When gaseous CoCp(C2H4)2 (name: (cyclopentadienyl)bis(ethylene)cobalt) is calculated with r²SCAN-D4//ωB97X-D3(BJ) (remark: not checked against measurements), the vertical ionization potential is 6.95 eV.
When aqueous hydrolysis of the silicon–nitrogen bond by H2O in silicon nitride modeled as the Si(NH2)3-NH2 cluster (3 further explicit waters, in pure water, associative path) is calculated with B3LYP-D4/C-PCM (remark: this method missed its lab check; ωB97M-V's Si-N barriers are far below those from measured etch rates), the Gibbs free energy rise ΔG (25 °C, between the two barrier-defining points of ωB97M-V) is 72.3 kJ/mol.
We ran ωB97M-V//PBE0-D3(BJ) on the gas-phase reaction WOCl4(py) → WOCl4 + pyridine (py: pyridine) (remark: this method missed its lab check) and found that its BDE at 298 K is 98.7 kJ/mol, its reaction Gibbs energy, Δ_rG, at T = 298 K and p = 1 bar is 47 kJ/mol, its reaction Gibbs energy, Δ_rG, at T = 500 K and p = 1 bar is 11 kJ/mol and its reaction Gibbs energy, Δ_rG, at T = 700 K and p = 1 bar is -24 kJ/mol.
We ran ωB97M-V//ωB97X-D3(BJ) on the gas-phase dissociation IrCp(CO)(PH3)⁺ → IrCp(PH3)⁺ + CO (remark: not checked against measurements; far from the other functionals) and found that its dissociation energy at 0 K is 2.40 eV.
We ran GGA-PBEsol on orthorhombic BaPd (Cmcm, No. 63) (axes a < c < b) and found that its a is 4.358 angstrom, its cell length b is 11.586 angstrom and its lattice parameter c is 4.579 angstrom.
We ran ωB97M-V//ωB97X-D3(BJ) on the reaction ZrCl(OH)3(g) + e⁻ → Zr(OH)3(g) + Cl⁻(g) (remark: not checked against measurements) and found that its thermodynamic threshold (T = 0 K) is 1.57 eV.
We ran PBE0-D3(BJ)//ωB97X-D3(BJ) on the gas-phase dissociation CF2CFCF2 → CF2CFCF + F (parent molecule: pentafluoroallyl radical) (remark: not checked against measurements) and found that its bond strength (BDE, 0 K) is 4.58 eV.
We ran RPBE on r²SCAN+rVV10 geometries on one Re atom on a free-standing pristine ZrS2 monolayer with the octahedral 1T structure (remark: the same calculation in r2SCAN+rVV10 missed its lab check; may not be converged; a second code binds it more weakly) and found that its binding energy at the most stable site, relative to the free atom (positive = bound) is 3.85 eV and its transition-state energy relative to the isolated atom, for passage through the sheet is -2.34 eV.
When a single Al atom on free-standing 1L 1H-MoS2 with one S vacancy in the upper face at ε = +4% (biaxial tension) (where it lands from above, in a periodic sheet of 80 atoms) is calculated with HSE06+rVV10 on r²SCAN+rVV10 geometries, the HOMO energy relative to the vacuum level on the atom's side is -6.00 eV and the lowest unoccupied molecular orbital (LUMO) energy with respect to the vacuum on the atom's side of the sheet is -5.35 eV.
We ran transition-state theory on ωB97M-V//r²SCAN+rVV10 on the reaction O-H* + Hf(MeCp)2Me2 → O-Hf(MeCp)2Me* + CH4 (Hf(MeCp)2Me2 = dimethylbis(methylcyclopentadienyl)hafnium) at a full inhibitor layer of acetic acid (bound by AcOH + OH* → C2H3O2* + H2O; 6.7 per nm²), less one molecule per cell, on amorphous HfO2 with 6.7 OH per nm² (1.19 nm² cell, gas at 10 Pa) (remark: not checked against measurements; a surface atom is drawn up, over an unknown barrier; one patch of a glass that a learned potential made; with estimated vibrations) and found that its activation energy from the local Arrhenius slope for gaseous product desorption at 250 °C is 0.01 eV and its base-10 logarithm of the product desorption rate constant in s⁻¹ at 250 °C is 12.8.
We ran r²SCAN+rVV10 on the reaction N-[C2H6ClSi]* + Hf(NMe2)4 → N-Hf(NMe2)3* + [C2H6ClSi]NMe2 (Hf(NMe2)4 = tetrakis(dimethylamido)hafnium) at a full inhibitor layer of dichlorodimethylsilane (bound by SiMe2Cl2 + H* → SiC2H6Cl* + HCl; 2.6 per nm²) on amorphous Si3N4 with 4.3 NH2 and 4.3 NH per nm² (1.16 nm² cell) (remark: not checked against measurements; from a constrained structure, not a true saddle; its edge-sharing tetrahedra may be unusually reactive; one patch of a glass that a learned potential made; the slab has a lower form) and found that its E_TS − E(separated reactants) is 3.88 eV and its transition-state energy relative to the adsorbed state is 4.65 eV.
We ran ωB97M-V//ωB97X-D3(BJ) on gaseous PCl2(NHMe) (name: dichloro(methylamino)phosphine) and found that its Cl 3p contribution to the hole orbital after ionisation without geometry relaxation is 41 %, its P 3p contribution to the hole orbital after ionisation without geometry relaxation is 34 %, its P 3s contribution to the hole orbital after ionisation without geometry relaxation is 17 % and its root-mean-square orbital radius r_rms of the electron removed by vertical ionization is 1.9 angstrom.
When a single gas-phase pair of neutral Mg and Tc atoms (lowest electronic state found, the interaction energy over the bare nuclei's repulsion) is calculated with scalar-relativistic r²SCAN (remark: not checked against measurements; r2SCAN's free Tc atom has a configuration that isn't the lowest in CCSD(T)), the screening function at an interatomic distance of 1.5 Å is 0.00232, the screening function at an interatomic distance of 1.6 Å is 0.00161, the screening function at an interatomic distance of 1.8 Å is 0.000711, the screening function at an interatomic distance of 2 Å is 0.000240, the screening function at an interatomic distance of 2.2 Å is 1.92e-05 and the screening function at an interatomic distance of 2.4 Å is -0.000170.
We ran PBEsol with spin–orbit coupling + Landauer transport on the Σ11 (110) twist grain boundary in bcc Ta (remark: the same calculation in r2SCAN missed its lab check) and found that its resistance-area product is 0.576 fΩ m², its electron reflection coefficient R (mean) is 50.2 % and its specific Landauer conductance (per unit area) is 0.8709 ×10¹⁵ S/m².
When an O atom (bonded to 1 In, 1 Ga and 2 Zn at 1.85 to 2.33 Å) in a-InGaZnO (In:Ga:Zn = 5:1:6) (defect-free, quenched sample 3) is calculated with HSE06 on r²SCAN geometries (remark: such values missed their lab check; a learned potential made the glass), the ¹⁷O C_Q is -2.37 MHz.
We ran r²SCAN+rVV10//rev-vdW-DF2 on monoclinic NbF5 (niobium(V) fluoride) (C2/m, No. 12) (remark: not checked against measurements; has imaginary modes) and found that its harmonic-phonon reaction enthalpy for formation from solid Nb and F2 gas (298 K, 1 bar) is -3.342 eV per atom.